am-SiO₂ with a surface OH concentration of 4.1 per nm², Cl atom (bonded to Al; accepting an H bond from O; one of 3 alike) of intact adsorbed AlCl3, areal coverage of 0.69 per square nanometer / HSE06 ΔSCF on r2SCAN+rVV10 geometries (remark: its lab check passed, but had no case like this; one small patch, and a learned potential made the glass; the surface is metastable, as it has a lower form) / Cl 2p3/2 XPS binding energy referred to the vacuum level of the surface before adsorption and calibrated to a single measured peak 205.11 eV
GaAs in F4̄3m, oxygen on the arsenic sublattice at the As-core 90° Shockley partial dislocation, Burgers vector 1/6⟨112⟩, line along ⟨110⟩, glide plane (111), core structure: glide set, with the double-period reconstruction, one defect per 16.0 Å of line / r2SCAN meta-GGA (remark: not checked against measurements; includes the potential of a charged line, which depends on the cell) / ε(-1/-2) − E_VBM,bulk at the core 0.63 eV / ε(-2/-3) − E_VBM,bulk at the core 0.73 eV